CH3CH adsorbed on Mo(321) was studied in optB88-vdW//rev-vdW-DF2 (remark: the same calculation in rev-vdW-DF2 missed its lab check), where its formation energy (against CH4(g) and H2(g)) equals 0.98 eV.

Within r²SCAN+rVV10//rev-vdW-DF2, CH3C(CH2)CH2(ads) on Ru(10-11) (remark: the same calculation in rev-vdW-DF2 missed its lab check) is found to have a formation energy (against CH4(g) and H2(g)) of 1.85 eV.